Calculated properties

According to r2SCAN-D4/SMD//B3LYP-D4, the aqueous cleavage of the Ti-N bond of Ti(OH)3-NHTi(OH)3 (a cluster model of the oxidised surface of a nitride of Ti) by H2O2 (keeping its O-O bond) (3 further explicit waters, etchant at 1 mol/L, a path on which the metal first binds the new group) (remark: this method missed its lab check; includes the metal's uptake of water; the metal may hold too few waters; forms with a further bridge, which can be much lower, were left out) has a free energy of the pre-reaction complex with respect to the isolated reactants at 25 °C of -21.6 kJ mol⁻¹, a Gibbs free energy change at 25 °C from the separated reactants to transition state 1 (Ti-O bond-forming step) of -23.5 kJ mol⁻¹, a Gibbs free energy at 25 °C of intermediate Int1 (after the metal binds a new ligand other than water, before bond cleavage) referenced to the infinitely separated reactants of -37.0 kJ mol⁻¹, a relative Gibbs energy of TS2 (hydrogen transfer, 25 °C, separated reactants as zero) of -27.3 kJ mol⁻¹, a ΔG of the second intermediate vs. separated reactants (bond intact, new ligand other than H2O on the metal, 25 °C) of -55.4 kJ mol⁻¹ and a relative Gibbs energy of the third transition state (hydrogen transfer, 25 °C, separated reactants = 0) of -66.6 kJ mol⁻¹. At the ωB97M-V/C-PCM//B3LYP-D4 level, the aqueous cleavage of the Si-O bond of Si(OH)3-OGe(OH)3 (a cluster model of SiGe's oxide) by HF with HCl (3 more waters included explicitly, 1 mol dm⁻³ etchant with its components already associated, proceeds associatively) (remark: this method missed its lab check) shows a free energy of the pre-reaction complex with respect to the isolated reactants at 25 °C of 11.8 kJ mol⁻¹, a Gibbs free energy change at 25 °C from the separated reactants to transition state 1 (Si-F bond-forming step) of 60.5 kJ mol⁻¹, a Gibbs free energy of the first intermediate (adduct) relative to the separated reactants at 25 °C of 20.3 kJ mol⁻¹, a relative Gibbs energy of TS2 (hydrogen transfer, 25 °C, separated reactants as zero) of 30.4 kJ mol⁻¹, a ΔG(IM2) relative to isolated reactants (adduct, T = 25 °C) of 11.1 kJ mol⁻¹ and a ΔG(separated reactants → Si-O cleavage TS3) at 25 °C of 14.3 kJ mol⁻¹. According to r2SCAN-D4/SMD//B3LYP-D4, GeH₂(SiH₃)-H + H₂O₂ + HCl in water, oxidation at the Ge-H bond (cluster model of SiGe) (1 mol dm⁻³ preassociated etchant, 3 further water molecules treated explicitly, oxidation in one elementary step) (remark: this method missed its lab check) has a free energy of the pre-reaction complex with respect to the isolated reactants at 25 °C of 27.9 kJ mol⁻¹, a relative free energy of the TS (Ge-H and O-O cleavage with Ge-O and H-O formation, separated reactants = 0, 25 °C) of 75.1 kJ mol⁻¹ and a Gibbs free energy change from the separated reactants to the product complex at 25 °C of -347.7 kJ mol⁻¹. At the LC-ωPBE-D3(BJ)/SMD//B3LYP-D4 level, the aqueous cleavage of the Si-Si bond of SiH2-Si on an edge of a ten-atom cage cut from silicon and capped with H, as on a (100) face (a cluster model of silicon) by acid hydrolysis with H3O⁺ (3 additional explicit water molecules, 1 M etchant, direct pathway without adduct formation) (remark: this method missed its lab check; probably too high, as the hydronium must stay beside the bond) shows a free energy of the pre-reaction complex with respect to the isolated reactants at 25 °C of 31.3 kJ mol⁻¹, a ΔG‡ relative to separated reactants (Si-O forming, Si-Si breaking, 2 H transfers, 25 °C) of 181.8 kJ mol⁻¹ and a Gibbs free energy change from the separated reactants to the product complex at 25 °C of 18.9 kJ mol⁻¹. At the PBE0-D3(BJ)/SMD//B3LYP-D4 level, the breaking of the In-As bond in a cluster model of InAs, In(OH)₂(H₂O)-AsH₂, on reaction with HF in the aqueous phase (6 additional explicit water molecules, 1 M etchant, pathway in which the metal first binds the incoming group) (remark: this method missed its lab check; includes the metal's uptake of water; the metal may hold too few waters) shows a free energy of the pre-reaction complex with respect to the isolated reactants at 25 °C of -36.5 kJ mol⁻¹, a ΔG‡ of the first step (H transfer) measured from the separated reactants at 25 °C of 48.1 kJ mol⁻¹, a ΔG(INT1) relative to the separated reactants, bond intact and no new ligand but water on the metal, 25 °C of 25.2 kJ mol⁻¹, a relative free energy of TS2 at 25 °C (In-F bond formation, separated reactants taken as zero) of 37.1 kJ mol⁻¹, a ΔG of the second intermediate vs. separated reactants (bond intact, new ligand other than H2O on the metal, 25 °C) of 11.7 kJ mol⁻¹ and a ΔG(separated reactants → In-As cleavage TS3) at 25 °C of 27.8 kJ mol⁻¹. According to LC-ωPBE-D3(BJ)/SMD//B3LYP-D4, the aqueous oxidation of the Si-Ge bond of Si(OH)-Ge at a corner of a ten-atom cage cut from silicon and capped with H, as on a (111) face, with Si elsewhere (a cluster model of SiGe) by HO2⁻ (1 M etchant, +3 explicit H2O, multi-step oxidation) (remark: this method missed its lab check) has a free energy of the pre-reaction complex with respect to the isolated reactants at 25 °C of -17.5 kJ mol⁻¹, a Gibbs free energy change at 25 °C from the separated reactants to transition state 1 (Si-O bond-forming step) of 29.0 kJ mol⁻¹, a ΔG(INT) vs. separated reactants (adduct, 25 °C) of 16.1 kJ mol⁻¹, a Gibbs energy at 25 °C of the 2nd TS (forming bond Ge–O, breaking bonds Si–Ge and O–O) minus that of the separated reactants of 47.1 kJ mol⁻¹ and a Gibbs free energy change from the separated reactants to the product complex at 25 °C of -423.8 kJ mol⁻¹. At the ωB97M-V/SMD//B3LYP-D4 level, the reaction of the silicon oxynitride model cluster Si(NH₂)₂(OH)-OSiH₃ with H₃PO₄ and H₃O⁺ in water to break the Si–O bond (3 more waters included explicitly, 1 mol dm⁻³ etchant with its components already associated, proceeds associatively) (remark: this method missed its lab check) shows a free energy of the pre-reaction complex with respect to the isolated reactants at 25 °C of -12.2 kJ mol⁻¹, a ΔG_TS1 referenced to the separate reactants (Si–O bond making and H transfer, T = 25 °C) of -7.8 kJ mol⁻¹, a Gibbs free energy of the first intermediate (adduct) relative to the separated reactants at 25 °C of -34.7 kJ mol⁻¹, a relative Gibbs energy of TS2 (hydrogen transfer, 25 °C, separated reactants as zero) of -12.8 kJ mol⁻¹, a ΔG(IM2) relative to isolated reactants (adduct, T = 25 °C) of -20.6 kJ mol⁻¹ and a relative Gibbs energy of the third transition state (hydrogen transfer, 25 °C, separated reactants = 0) of -6.1 kJ mol⁻¹. According to ωB97M-V/C-PCM//B3LYP-D4, the aqueous cleavage of the Si-O bond of SiF3-OSiH3 (a cluster model of SiO2) by HF (2 further explicit waters, etchant at 1 mol/L, associative path) (remark: this method missed its lab check) has a free energy of the pre-reaction complex with respect to the isolated reactants at 25 °C of 29.6 kJ mol⁻¹, a ΔG_TS1 referenced to the separate reactants (Si–F bond making and H transfer, T = 25 °C) of 40.5 kJ mol⁻¹, a Gibbs free energy of the first intermediate (adduct) relative to the separated reactants at 25 °C of 29.4 kJ mol⁻¹, a free energy of the Si–O bond-forming/H-transfer transition state TS2 at 25 °C relative to the reactants at infinite separation of 59.1 kJ mol⁻¹, a ΔG(IM2) relative to isolated reactants (adduct, T = 25 °C) of 15.5 kJ mol⁻¹ and a ΔG(separated reactants → Si-O cleavage TS3) at 25 °C of 41.6 kJ mol⁻¹. According to PBE0-D3(BJ)/SMD//B3LYP-D4, the aqueous cleavage of the Al-O bond of AlCl2(H2O)-OAl(OH)2(H2O) (a cluster model of Al2O3) by OH⁻ (3 further explicit waters, etchant at 1 mol/L, hydrolysis) (remark: this method missed its lab check; includes the metal's uptake of water; the metal may hold too few waters; forms with a further bridge, which can be much lower, were left out) has a free energy of the pre-reaction complex with respect to the isolated reactants at 25 °C of -61.1 kJ mol⁻¹, a Gibbs energy of the activated complex for aluminum–oxygen bond rupture minus that of the isolated reactants at 25 °C of -45.2 kJ mol⁻¹ and a Gibbs free energy change from the separated reactants to the product complex at 25 °C of -59.3 kJ mol⁻¹. According to PBE0-D3(BJ)/SMD//B3LYP-D4, the aqueous-phase hydrolysis of the Si-O linkage by water in the Si(OH)₂F-OSi(OH)₃ cluster representing SiO₂ (1 M etchant, no further explicit water, associative path) (remark: this method missed its lab check) has a free energy of the pre-reaction complex with respect to the isolated reactants at 25 °C of -0.4 kJ mol⁻¹, a Gibbs free energy change at 25 °C from the separated reactants to transition state 1 (Si-O bond-forming step) of 44.7 kJ mol⁻¹, a ΔG(INT) vs. separated reactants (adduct, 25 °C) of 40.2 kJ mol⁻¹, a ΔG(TS2, Si–O cleavage + H transfer) vs. separated reactants at 25 °C of 125.5 kJ mol⁻¹ and a Gibbs free energy change from the separated reactants to the product complex at 25 °C of 25.9 kJ mol⁻¹. At the PBE0-D3(BJ)/SMD//B3LYP-D4 level, the aqueous cleavage of the Si-H bond of Si(SiH3)3-H (a cluster model of silicon) by F⁻ (2 further explicit waters, etchant at 1 mol/L, associative path) (remark: this method missed its lab check) shows a free energy of the pre-reaction complex with respect to the isolated reactants at 25 °C of 34.7 kJ mol⁻¹, a Gibbs free energy change at 25 °C from the separated reactants to transition state 1 (Si-F bond-forming step) of 56.8 kJ mol⁻¹, a ΔG(INT) vs. separated reactants (adduct, 25 °C) of 47.9 kJ mol⁻¹, a Gibbs free energy of TS2 (Si–H bond cleavage with H transfer) relative to the separated reactants at 25 °C of 103.0 kJ mol⁻¹ and a Gibbs free energy change from the separated reactants to the product complex at 25 °C of 13.3 kJ mol⁻¹. At the PBE0-D3(BJ)/SMD//B3LYP-D4 level, H₂SO₅-mediated Si–Si oxidation in water at the SiH₂-Si edge unit of a Si(100) cluster model (ten-atom Si cage, dangling bonds saturated with hydrogen) (1 mol dm⁻³ preassociated etchant, 3 further water molecules treated explicitly, oxidation in one elementary step) (remark: this method missed its lab check) shows a free energy of the pre-reaction complex with respect to the isolated reactants at 25 °C of 31.5 kJ mol⁻¹, an activation Gibbs energy ΔG‡ with respect to separated reactants, 2 Si–O bonds forming as Si–Si and O–O bonds break, with 2 H transfers, 25 °C of 125.8 kJ mol⁻¹ and a Gibbs free energy change from the separated reactants to the product complex at 25 °C of -416.8 kJ mol⁻¹. According to r2SCAN-D4/SMD//B3LYP-D4, the aqueous cleavage of the Si-O bond of Si(OH)2-O in the ring Si(OH)2O(SiH2O)3 (a cluster model of SiO2) by OH⁻ with N(CH3)4⁺ (3 more waters included explicitly, 1 mol dm⁻³ etchant with its components already associated, proceeds associatively) (remark: this method missed its lab check) has a free energy of the pre-reaction complex with respect to the isolated reactants at 25 °C of -23.4 kJ mol⁻¹, a ΔG_TS1 referenced to the separate reactants (Si–O bond making and H transfer, T = 25 °C) of 29.3 kJ mol⁻¹, a ΔG(INT) vs. separated reactants (adduct, 25 °C) of 1.0 kJ mol⁻¹, a G(TS2) − G(separated reactants) for the Si–O bond-breaking step at 25 °C of 21.3 kJ mol⁻¹ and a Gibbs free energy change from the separated reactants to the product complex at 25 °C of -31.8 kJ mol⁻¹. According to r2SCAN-D4/SMD//B3LYP-D4, aqueous-phase B–O bond breaking in the B(OH)F-OSi(OH)₃ borosilicate-glass cluster model by anionic HF₂⁻ with NH₄⁺ (3 more waters included explicitly, 1 mol dm⁻³ etchant with its components already associated, proceeds associatively) (remark: this method missed its lab check) has a free energy of the pre-reaction complex with respect to the isolated reactants at 25 °C of -3.6 kJ mol⁻¹, a Gibbs free energy change at 25 °C from the separated reactants to transition state 1 (B-F bond-forming step) of 14.5 kJ mol⁻¹, a Gibbs free energy of the first intermediate (adduct) relative to the separated reactants at 25 °C of -28.4 kJ mol⁻¹, a relative Gibbs energy of TS2 (hydrogen transfer, 25 °C, separated reactants as zero) of -5.6 kJ mol⁻¹, a ΔG(IM2) relative to isolated reactants (adduct, T = 25 °C) of -3.6 kJ mol⁻¹ and a Gibbs free energy change from the separated reactants to the product complex at 25 °C of -42.4 kJ mol⁻¹. According to ωB97M-V/C-PCM//B3LYP-D4, W–O bond scission in WO₂(OH)-OWO₂OH, a molecular model of WO₃, via acidic hydrolysis with H₃O⁺ in water (hydrolysis in 1 M etchant with 6 extra explicit solvent waters) (remark: this method missed its lab check; includes the metal's uptake of water; the metal may hold too few waters; forms with a further bridge, which can be much lower, were left out) has a free energy of the pre-reaction complex with respect to the isolated reactants at 25 °C of -91.4 kJ mol⁻¹, a Gibbs energy of the activated complex for tungsten–oxygen bond rupture minus that of the isolated reactants at 25 °C of -27.2 kJ mol⁻¹ and a Gibbs free energy change from the separated reactants to the product complex at 25 °C of -54.5 kJ mol⁻¹. According to ωB97M-V/C-PCM//B3LYP-D4, the wet-chemical oxidation of the Si-Ge bond in SiGe (Si(GeH₃)₂(OH)-GeH₃ cluster) by F⁻-containing aqueous H₂O₂ (3 extra waters included explicitly, relative to the preassociated etchant at 1 M, multistep oxidation path) (remark: this method missed its lab check) has a free energy of the pre-reaction complex with respect to the isolated reactants at 25 °C of 14.2 kJ mol⁻¹, a ΔG_TS1 referenced to the separate reactants (Si–O bond making and H transfer, T = 25 °C) of 48.8 kJ mol⁻¹, a ΔG(INT) vs. separated reactants (adduct, 25 °C) of 39.5 kJ mol⁻¹, a Gibbs free energy change from the free reactants to the second transition state (Ge–O bond forms as the Si–Ge and O–O bonds break and hydrogen is transferred) at 25 °C of 65.9 kJ mol⁻¹ and a Gibbs free energy change from the separated reactants to the product complex at 25 °C of -426.1 kJ mol⁻¹. According to PBE0-D3(BJ)/SMD//B3LYP-D4, the aqueous cleavage of the Ge-O bond of Ge(OH)-OGeOH (a cluster model of GeO) by water (3 further explicit waters, in pure water, associative path) (remark: this method missed its lab check) has a free energy of the pre-reaction complex with respect to the isolated reactants at 25 °C of 17.2 kJ mol⁻¹, a Gibbs free energy of the first intermediate (adduct) relative to the separated reactants at 25 °C of -12.4 kJ mol⁻¹, a free energy of the second transition state (3 hydrogen transfers) with respect to the isolated reactants at 25 °C of 13.8 kJ mol⁻¹, a ΔG(IM2) relative to isolated reactants (adduct, T = 25 °C) of -8.0 kJ mol⁻¹, a Gibbs energy of the third transition state relative to the separated reactants (Ge-O forms and Ge-O breaks, 25 °C) of 12.7 kJ/mol and a Gibbs free energy change from the separated reactants to the product complex at 25 °C of -3.5 kJ mol⁻¹. According to ωB97M-V/C-PCM//B3LYP-D4, the aqueous cleavage of the Hf-O bond of Hf(OH)3-OZr(OH)3 (a cluster model of doped or mixed HfO2) by F⁻ (3 additional explicit water molecules, 1 M etchant, pathway in which the metal first binds the incoming group) (remark: this method missed its lab check; includes the metal's uptake of water; the metal may hold too few waters; forms with a further bridge, which can be much lower, were left out) has a free energy of the pre-reaction complex with respect to the isolated reactants at 25 °C of -101.2 kJ mol⁻¹, a Gibbs free energy change at 25 °C from the separated reactants to transition state 1 (Hf-F bond-forming step) of -85.8 kJ mol⁻¹, a ΔG(INT) relative to isolated reactants (bond unbroken, new metal-bound group other than H₂O, T = 25 °C) of -183.1 kJ mol⁻¹ and a G(TS2) − G(separated reactants) for the Hf–O bond-breaking step at 25 °C of -120.1 kJ mol⁻¹. At the PBE0-D3(BJ)/SMD//B3LYP-D4 level, H₃O⁺-assisted cleavage of the Hf–N bond in Hf(OH)₃-NH₂ (a model cluster for the oxidized hafnium nitride surface) by HF in water (3 additional explicit water molecules, 1 M preassociated etchant, incoming ligand binds to the metal first) (remark: this method missed its lab check; includes the metal's uptake of water; the metal may hold too few waters) shows a free energy of the pre-reaction complex with respect to the isolated reactants at 25 °C of -154.9 kJ mol⁻¹, a Gibbs free energy change at 25 °C from the separated reactants to transition state 1 (Hf-F bond-forming step) of -111.0 kJ mol⁻¹, a ΔG(INT) relative to isolated reactants (bond unbroken, new metal-bound group other than H₂O, T = 25 °C) of -181.4 kJ mol⁻¹, a G(TS2) − G(separated reactants) for the Hf–N bond-breaking step at 25 °C of -136.1 kJ mol⁻¹ and a Gibbs free energy change from the separated reactants to the product complex at 25 °C of -193.8 kJ mol⁻¹. At the LC-ωPBE-D3(BJ)/SMD//B3LYP-D4 level, the reaction of water with Si(SiH₃)₃-Br (a cluster model for silicon previously etched with a halogen) that breaks the Si-Br bond in aqueous solution (associative reaction in pure water with 2 more waters included explicitly) (remark: this method missed its lab check) shows a free energy of the pre-reaction complex with respect to the isolated reactants at 25 °C of 23.0 kJ mol⁻¹, a ΔG(INT) vs. separated reactants (adduct, 25 °C) of 15.0 kJ mol⁻¹, a ΔG(TS2, Si–Br cleavage + H transfer) vs. separated reactants at 25 °C of 19.6 kJ mol⁻¹ and a Gibbs free energy change from the separated reactants to the product complex at 25 °C of 16.8 kJ mol⁻¹. According to r2SCAN-D4/SMD//B3LYP-D4, the aqueous cleavage of the Si-O bond of Si(OH)3-OC(O)CH3 (a cluster model of deposited SiO2) by HF2⁻ (3 further explicit waters, etchant at 1 mol/L, associative path) (remark: this method missed its lab check) has a free energy of the pre-reaction complex with respect to the isolated reactants at 25 °C of -1.4 kJ mol⁻¹, a ΔG_TS1 referenced to the separate reactants (Si–F bond making and H transfer, T = 25 °C) of 19.2 kJ mol⁻¹, a ΔG(INT) vs. separated reactants (adduct, 25 °C) of -12.0 kJ mol⁻¹, a ΔG(TS2, Si–O cleavage + H transfer) vs. separated reactants at 25 °C of -5.1 kJ mol⁻¹ and a Gibbs free energy change from the separated reactants to the product complex at 25 °C of -35.3 kJ mol⁻¹. According to PBE0-D3(BJ)/SMD//B3LYP-D4, rupture of the silicon–carbon bond of the low-k organosilicate model compound Si(OH)₃-CH₃ by the HF₂⁻ anion in an aqueous medium (1 additional explicit water molecule(s), etchant 1 mol/L, associative pathway) (remark: this method missed its lab check; with so few waters the separated reactants lie too high, so the etchant seems too reactive) has a free energy of the pre-reaction complex with respect to the isolated reactants at 25 °C of 6.2 kJ mol⁻¹, a Gibbs free energy change at 25 °C from the separated reactants to transition state 1 (Si-F bond-forming step) of 62.8 kJ mol⁻¹, a ΔG(INT) vs. separated reactants (adduct, 25 °C) of 45.9 kJ mol⁻¹, a G(TS2) − ΣG(isolated reactants) for Si–C bond breaking with H transfer at 25 °C of 153.0 kJ mol⁻¹ and a Gibbs free energy change from the separated reactants to the product complex at 25 °C of -76.6 kJ mol⁻¹. According to ωB97M-V/C-PCM//B3LYP-D4, the aqueous-phase Si-Si bond-breaking reaction of OH⁻ with SiH₂-SiH₂ in cyclic SiH₂(SiH₂)₄ (a model compound for amorphous Si) (1 M etchant, 3 more waters treated explicitly, associative channel) (remark: this method missed its lab check) has a free energy of the pre-reaction complex with respect to the isolated reactants at 25 °C of 25.6 kJ mol⁻¹, a Gibbs free energy change at 25 °C from the separated reactants to transition state 1 (Si-O bond-forming step) of 35.8 kJ mol⁻¹, a Gibbs free energy of the first intermediate (adduct) relative to the separated reactants at 25 °C of 19.9 kJ mol⁻¹, a G_rel of the second TS (Si–Si bond rupture, 25 °C, zero at the isolated reactants) of 49.7 kJ mol⁻¹, a relative Gibbs energy ΔG of INT2 (bond cleaved, incoming group bound to the central atom, 25 °C, separated reactants as zero) of 5.1 kJ mol⁻¹ and a relative Gibbs energy of the third transition state (hydrogen transfer, 25 °C, separated reactants = 0) of 17.3 kJ mol⁻¹. According to DLPNO-CCSD(T)/CBS//B3LYP-D4 plus ωB97M-V/SMD solvation, cleavage of Si(SiH₃)(OH)₂-H at the Si-H bond by HF₂⁻ in the presence of NH₄⁺ in aqueous solution, as a model of silicon (3 more waters included explicitly, 1 mol dm⁻³ etchant with its components already associated, proceeds associatively) (remark: this method missed its lab check) has a free energy of the pre-reaction complex with respect to the isolated reactants at 25 °C of 18.9 kJ mol⁻¹, a Gibbs free energy change at 25 °C from the separated reactants to transition state 1 (Si-F bond-forming step) of 59.6 kJ mol⁻¹, a ΔG(INT) vs. separated reactants (adduct, 25 °C) of 37.0 kJ mol⁻¹, a ΔG‡ of TS2 measured from the separated reactants at 25 °C (Si–H scission and 2 H transfers) of 73.9 kJ mol⁻¹ and a Gibbs free energy change from the separated reactants to the product complex at 25 °C of -83.8 kJ mol⁻¹. At the LC-ωPBE-D3(BJ)/SMD//B3LYP-D4 level, the aqueous-phase hydrolysis of the Si-O linkage by water in the Si(OH)F₂-OSiH₃ cluster representing SiO₂ (associative reaction in pure water with 2 more waters included explicitly) (remark: this method missed its lab check) shows a free energy of the pre-reaction complex with respect to the isolated reactants at 25 °C of 12.8 kJ mol⁻¹, a ΔG_TS1 referenced to the separate reactants (Si–O bond making and H transfer, T = 25 °C) of 56.2 kJ mol⁻¹, a Gibbs free energy of the first intermediate (adduct) relative to the separated reactants at 25 °C of 36.4 kJ mol⁻¹, a relative Gibbs energy of TS2 (hydrogen transfer, 25 °C, separated reactants as zero) of 40.4 kJ mol⁻¹, a ΔG(IM2) relative to isolated reactants (adduct, T = 25 °C) of 38.9 kJ mol⁻¹ and a ΔG(separated reactants → Si-O cleavage TS3) at 25 °C of 46.5 kJ mol⁻¹. According to r2SCAN-D4/SMD//B3LYP-D4, the wet-etch step in which OH⁻ cleaves the Si-O bond of Si(OSiH₃)(OH)₂-OH, a cluster representing SiO₂, in aqueous solution (1 M etchant, 3 more waters treated explicitly, associative channel) (remark: this method missed its lab check) has a free energy of the pre-reaction complex with respect to the isolated reactants at 25 °C of -21.9 kJ mol⁻¹, a Gibbs free energy change at 25 °C from the separated reactants to transition state 1 (Si-O bond-forming step) of 29.1 kJ mol⁻¹, a ΔG(INT) vs. separated reactants (adduct, 25 °C) of 5.8 kJ mol⁻¹, a ΔG(TS2, Si–O cleavage + H transfer) vs. separated reactants at 25 °C of 34.5 kJ mol⁻¹ and a Gibbs free energy change from the separated reactants to the product complex at 25 °C of -22.0 kJ mol⁻¹. At the LC-ωPBE-D3(BJ)/SMD//B3LYP-D4 level, the aqueous oxidation of the Si-Si bond of SiF3-SiH2CH3 (a cluster model of carbon-doped silicon) by H2O2 (1 M etchant, +3 explicit H2O, multi-step oxidation) (remark: this method missed its lab check) shows a free energy of the pre-reaction complex with respect to the isolated reactants at 25 °C of 32.2 kJ mol⁻¹, a ΔG(INT) vs. separated reactants (adduct, 25 °C) of 38.8 kJ mol⁻¹, a ΔG‡ of TS2 for Si–O formation with Si–Si cleavage, O–O cleavage and H transfer at 25 °C, measured from the separated reactants of 86.9 kJ mol⁻¹ and a Gibbs free energy change from the separated reactants to the product complex at 25 °C of -525.9 kJ mol⁻¹. According to ωB97M-V/SMD//B3LYP-D4, the aqueous oxidation of the Si-Ge bond of SiH3-GeH3 (a cluster model of SiGe) by H2O2 with HF (3 further explicit waters, etchant at 1 mol/L, its parts already together, multistep oxidation) (remark: this method missed its lab check) has a free energy of the pre-reaction complex with respect to the isolated reactants at 25 °C of 23.8 kJ mol⁻¹, a ΔG(INT) vs. separated reactants (adduct, 25 °C) of 106.6 kJ mol⁻¹, a Gibbs free energy of TS2 relative to the free reactants at 25 °C (Ge–O forms, Si–Ge breaks, O–O breaks and 2 H transfers) of 130.7 kJ mol⁻¹ and a Gibbs free energy change from the separated reactants to the product complex at 25 °C of -410.6 kJ mol⁻¹. At the LC-ωPBE-D3(BJ)/SMD//B3LYP-D4 level, OH⁻ attack on Si(SiH₃)₃–Cl (molecular model of silicon after a halogen etch) in water with rupture of the Si–Cl bond (1 M etchant, 4 more waters treated explicitly, associative channel) (remark: this method missed its lab check) shows a free energy of the pre-reaction complex with respect to the isolated reactants at 25 °C of 30.8 kJ mol⁻¹, a ΔG(INT) vs. separated reactants (adduct, 25 °C) of 15.6 kJ mol⁻¹ and a Gibbs free energy change from the separated reactants to the product complex at 25 °C of -72.3 kJ mol⁻¹. At the r2SCAN-D4/SMD//B3LYP-D4 level, Si-N bond breaking by aqueous NH₄⁺/HF₂⁻ etchant in the Si nitride model cluster Si(NHSiH₃)(NH₂)₂-NH₂ (3 more waters included explicitly, 1 mol dm⁻³ etchant with its components already associated, proceeds associatively) (remark: this method missed its lab check) shows a free energy of the pre-reaction complex with respect to the isolated reactants at 25 °C of -2.8 kJ mol⁻¹, a Gibbs free energy change at 25 °C from the separated reactants to transition state 1 (Si-F bond-forming step) of 13.1 kJ mol⁻¹, a ΔG(INT) vs. separated reactants (adduct, 25 °C) of -43.3 kJ mol⁻¹, a G(TS2) − G(separated reactants) for the Si–N bond-breaking step at 25 °C of -13.6 kJ mol⁻¹ and a Gibbs free energy change from the separated reactants to the product complex at 25 °C of -69.5 kJ mol⁻¹. At the LC-ωPBE-D3(BJ)/SMD//B3LYP-D4 level, NH₂O⁻-induced Si–Si bond breaking in SiH(OSiH₃)₂–SiH₃ in water (cluster model for native silicon oxide) (1 M etchant, 3 more waters treated explicitly, associative channel) (remark: this method missed its lab check) shows a free energy of the pre-reaction complex with respect to the isolated reactants at 25 °C of 30.2 kJ mol⁻¹, a Gibbs free energy of the first intermediate (adduct) relative to the separated reactants at 25 °C of -13.2 kJ mol⁻¹, a G_rel of the second TS (Si–Si bond rupture, 25 °C, zero at the isolated reactants) of 20.9 kJ mol⁻¹, a relative Gibbs energy ΔG of INT2 (bond cleaved, incoming group bound to the central atom, 25 °C, separated reactants as zero) of 13.0 kJ mol⁻¹, a relative Gibbs energy of the third transition state (hydrogen transfer, 25 °C, separated reactants = 0) of 30.2 kJ mol⁻¹ and a Gibbs free energy change from the separated reactants to the product complex at 25 °C of -107.2 kJ mol⁻¹. At the PBE0-D3(BJ)/SMD//B3LYP-D4 level, the aqueous cleavage of the Si-C bond of SiF3-CH2CH2SiH3 (a cluster model of SiC or SiCO) by HF2⁻ (3 further explicit waters, etchant at 1 mol/L, associative path) (remark: this method missed its lab check) shows a free energy of the pre-reaction complex with respect to the isolated reactants at 25 °C of 36.8 kJ mol⁻¹, a Gibbs free energy change at 25 °C from the separated reactants to transition state 1 (Si-F bond-forming step) of 38.1 kJ mol⁻¹, a Gibbs free energy of the first intermediate (adduct) relative to the separated reactants at 25 °C of 8.3 kJ mol⁻¹, a free energy of the Si–F bond-forming/H-transfer transition state TS2 at 25 °C relative to the reactants at infinite separation of 46.4 kJ mol⁻¹, a ΔG(IM2) relative to isolated reactants (adduct, T = 25 °C) of 40.0 kJ mol⁻¹ and a G_rel(TS3) referenced to separated reactants, Si-C bond cleavage plus H transfer, 25 °C of 115.5 kJ mol⁻¹.